Computed values

TiZnBi2O6 (Cm) | r2SCAN+D4 | shear modulus G: 37 GPa | Young's modulus of elasticity: 97 GPa
CaCuP4O12 (C2/c) | DFT (r2SCAN) | largest atomic magnetic moment: 0.75 μ_B | volume magnetization μ_0M: 0.00 T | min(E_non-FM) − E_FM: -4 meV per magnetic atom
Mn3IrCu8Te2 (R-3m) | DFT (r2SCAN) | formation energy from the elements: 0.02 eV per atom
NbSn7S12 (Pm) | DFT (r2SCAN) | ρ: 4.45 g/cm3 | signed distance to the hull of all other phases (positive above): 31 meV/atom | cohesive energy (E_coh): 3.81 eV per atom | DOS at E_F: 0.04 per eV per atom